Calculated properties

- Ba2CaMoO6 [Fm-3m, no. 225], -1.5% biaxial strain in the (001) plane: SCAN (remark: doubtful) harmonic mean of the directional hole effective masses 1.808 m₀
- pyrophanite (MnTiO3) [R-3, no. 148], on the lattice of ZnTiO3: r2SCAN meta-GGA (remark: doubtful) harmonic mean of the directional hole effective masses 2.157 m₀
- ordered Sn0.25Si0.25Ge0.5O2 [P-1, no. 2], +1% biaxial strain in the (001) plane, other dimensions held: r2SCAN meta-GGA harmonic mean of the directional hole effective masses 1.380 m₀, energy relative to the unstrained structure 2.940 meV per atom, average of the two in-plane principal stresses (tension taken as positive) 5.419 GPa
- YGaAl2N4 [C2/m, no. 12], +1% uniaxial strain along [100]: DFT-LDA harmonic mean of the directional hole effective masses 0.477 m₀, energy relative to the unstrained structure 1.315 meV per atom, uniaxial stress σ (positive in tension) 4.252 GPa
- ordered PbHf0.5Ti0.5O3 [Pmm2, no. 25], +1% uniaxial strain along [010]: DFT (PBEsol) (remark: doubtful) harmonic mean of the directional hole effective masses 0.521 m₀
- Ba3HfZr2O9 [P4/mmm], at 3 GPa: DFT (PBEsol) (remark: doubtful) harmonic mean of the directional hole effective masses 1.138 m₀
- ordered Ga0.5Al1.5O3 [R3, no. 146]: DFT (PBEsol) harmonic mean of the directional hole effective masses 1.756 m₀
- SnSb2O6 [R3, no. 146]: DFT-LDA harmonic mean of the directional hole effective masses 2.344 m₀
- Ba2TiPbO6 [Amm2, no. 38], +3.6% biaxial strain in the (100) plane: DFT (PBEsol) harmonic mean of the directional hole effective masses 1.318 m₀, energy relative to the unstrained structure 15.95 meV per atom, average of the two in-plane principal stresses (tension taken as positive) 4.716 GPa
- ordered Sn0.5Si0.5O2 [C2, no. 5], +2.4% biaxial strain in the (010) plane, other dimensions held: DFT (PBE) harmonic mean of the directional hole effective masses 1.839 m₀, energy relative to the unstrained structure 4.182 meV per atom, average of the two in-plane principal stresses (tension taken as positive) 1.830 GPa
- ordered LiTa0.5Nb0.5O3 [R3, no. 146], +4.5% uniaxial strain along [1-100]: DFT (PBE) (remark: doubtful) harmonic mean of the directional hole effective masses 2.041 m₀
- Pb2AlTaO6 [P4/mmm, no. 123], +1% biaxial strain in the (001) plane, other dimensions held: DFT (PBEsol) harmonic mean of the directional hole effective masses 0.485 m₀